Calculated properties

r2SCAN predicts that Au at the Σ13 (320)[001] symmetric tilt grain boundary in fcc Cu (one solute atom per 0.69 nm²) (remark: this method missed its lab check) has a ΔE_seg for the most stable segregation site, bulk Cu substitutional reference (negative = attractive) of -0.65 eV.
r²SCAN ΔSCF on HSE06 geometries gives an added O atom (bonded to 1 Al at 1.80 Å and 2 Ga at 1.90 to 1.92 Å; 1.1 Å into the Al0.25Ga0.75N from the interface at the N face (000-1) of Al0.25Ga0.75N) at an N dangling bond (backed by two Ga and one Al) with O in place of the N (charge 0; 1.1 Å into the Al0.25Ga0.75N from the interface at the N face (000-1) of Al0.25Ga0.75N) in a stack of SiO2/Al0.25Ga0.75N stack with interfaces on the polar Al0.25Ga0.75N faces (remark: atoms' shifts narrowly missed their lab check; one small model of the interface; includes this model's interface dipole) an O 1s core-level shift with respect to the mean binding energy in the interior of a-SiO2 without the defect of -0.23 eV.
LAK on r²SCAN geometries gives an O atom (bonded to 2 In and 2 Zn at 2.05 to 2.17 Å) in amorphous phase of In-Ga-Zn-O with 3:1:1 cation stoichiometry (defect-free, quenched sample 7) (remark: such values missed their lab check; a learned potential made the glass) a ¹⁷O QCC (C_Q) of 2.07 MHz.
PBEsol on r²SCAN geometries predicts that dissolved In in WC (P-6m2) (rich limits set by the pure elements or spontaneous vacancies, ignoring other compounds) (remark: not checked against measurements) has a W-rich equilibrium activation enthalpy of interstitial diffusion, with its most stable site as the zero of energy of 9.90 eV and a C-rich equilibrium activation enthalpy of interstitial diffusion, with its most stable site as the zero of energy of 10.39 eV.
rev-vdW-DF2//r²SCAN+rVV10 predicts that the reaction O-H* + Ga2Cl6 → O-Ga2Cl5* + HCl (first ligand exchange) on hydroxylated α-Al2O3(0001) with 15.3 bridging OH/nm² (1.37 nm² cell) (remark: not checked against measurements; a bond of the adsorbed molecule has already changed) has an adsorption energy prior to reaction, negative for binding of -2.17 eV.
r2SCAN predicts that a Ga atom (bonded to 5 O; 3.37 Å from the defect) at an O vacancy (charge 0; the missing O was bonded to 3 Ga; nearest metals Ga at 1.5 Å, Ga at 1.5 Å, Ga at 3.4 Å, Ga at 3.7 Å and Ga at 3.7 Å) in amorphous In-Ga-O with In:Ga = 1:5 (remark: such values missed their lab check; a learned potential made the glass; includes a lasting rearrangement of the glass) has a ⁷¹Ga C_Q of 16.4 MHz and a η (EFG) of 0.44.
RPBE//rev-vdW-DF2 predicts that Ru(CO)4 adsorbed on O-precovered Ru(0001) with 5.0 O atoms per nm² (1.59 nm² cell) (remark: the same calculation in rev-vdW-DF2 missed its lab check on clean surfaces; a ligand is bound by another atom than usual) has an Ead (negative = bound) of -1.57 eV.
rev-vdW-DF2 gives an ordered monolayer of the amine C12H27N (R-NH2 → RNH2*, R = dodecyl) on bare monoclinic ZrO2(001) substrate (2.48 molecules per nm², 2 per cell) (remark: not checked against measurements; the surface may rebuild to a lower form; includes a rearrangement of the surface) an average reaction energy per adsorbate (uncoated surface and gas as reference, negative = favourable) of -2.41 eV and an areal reaction energy ΔE/A (uncoated surface and gas as reference, ΔE < 0 favorable) of -6.0 eV/nm².
r2SCAN predicts that a free-standing 0.39 nm thick (111) film of tantalum carbide (#225) (3 atomic layers, both faces Ta-terminated, 300 K, current along [1-21]) (remark: not checked against measurements) has a width-normalised ballistic conductance for a chemical potential shift of -0.2 eV of 5.60 G₀/nm, a width-normalised ballistic conductance for a chemical potential shift of -0.1 eV of 4.20 G₀/nm, a width-normalised ballistic conductance for a chemical potential shift of +0.1 eV of 2.95 G₀/nm and a width-normalised ballistic conductance for a chemical potential shift of +0.2 eV of 4.11 G₀/nm.
PBEsol predicts that intermetallic Cu6Sn5 (#15) (η′-phase structure, axes b < c < a, β = 98°, in shear on (110) along [1-10], other stresses relaxed) has a shear stress (true) at 1.4% applied shear strain of 0.61 GPa, a shear stress (true) at 3.5% applied shear strain of 1.54 GPa, a shear stress (true) at 7% applied shear strain of 2.93 GPa, a shear stress (true) at 10.5% applied shear strain of 4.13 GPa, a shear stress (true) at 14% applied shear strain of 5.09 GPa and a shear stress (true) at 17.5% applied shear strain of 5.61 GPa.
RPBE-D3(0) on r²SCAN+rVV10 geometries predicts that one Si atom on isolated single-layer h-BN with a tetravacancy (N + 3 nearest neighbours) whose 6 rim atoms are O-substituted (remark: barely checked against measurements) has an adsorption energy at the most favorable site (isolated-atom reference, positive if exothermic) of 0.58 eV and a lowest-energy-site energy relative to adsorption on the pristine layer of 0.07 eV.
r²SCAN+rVV10 gives a 6-atom Mn cluster on bare MgO(100) (lowest flat-lying form) a shortest Mn-Mn bond length in the cluster of 2.65 angstrom, a shortest bond length to surface O of 2.14 angstrom, a net Bader charge of the cluster of -0.06 e, a Hirshfeld-partitioned net spin moment on the supported cluster of 0.0 μB and a cluster/support interaction energy with the isolated cluster kept at its adsorbed geometry (positive for attraction) of 5.07 eV.
rev-vdW-DF2 predicts that atomic sulfur occupying a subsurface interstice of silicon/titanium-terminated TiSi(210) (axes b < c < a, 1.0 S atoms/nm², most stable site up to 2.15 Å deep) (remark: metastable, as a structure with a displaced host atom lies over 1 eV lower) has a maximum displacement of the host atoms of 0.47 angstrom and a strain energy in the host matrix of 1.75 eV.
r²SCAN+rVV10 predicts that the band of the rock of CH3 bonded to Al (2 modes per cell) at the reacting site after the step SiMe3* → SiMe2* + Me* (earlier: SiMe3(NMe2) dissociates at its bond to NMe2) on bare Al(111) (1.1 nm² cell) (remark: such values missed their lab check in r2SCAN+rVV10; the product may have lower forms) has a harmonic band position averaged over modes with intensities as weights of 650 1/cm and a ν̃_harm with H replaced by ²H of 511 1/cm.
HSE06 ΔSCF on r²SCAN geometries predicts that a Ga atom (with a share of the trapped electrons; neighbours O at 1.85, 1.88 and 1.89 Å; nearest metal Ga at 2.47 Å; 1.59 Å from the defect) at an O vacancy (charge 0; the missing O was bonded to 1 In and 2 Ga; nearest metals Ga at 1.6 Å, Ga at 1.6 Å, In at 2.9 Å, Ga at 3.1 Å and Zn at 3.1 Å) in amorphous phase of In-Ga-Zn-O with 1:2:1 cation stoichiometry (remark: not checked against measurements; a learned potential made the glass) has a ΔBE(Ga 2p) relative to the Ga mean in the defect-free film of -0.73 eV.
PBE0-D3(BJ)//ωB97X-D3(BJ) predicts that the gas-phase oxidative addition IrCp + HI → IrHCpI (remark: the same calculation in ωB97M-V missed its lab check on transition metals' reaction enthalpies; strong spin-orbit coupling is left out) has a ΔHr(T = 298 K) of -380.4 kJ/mol.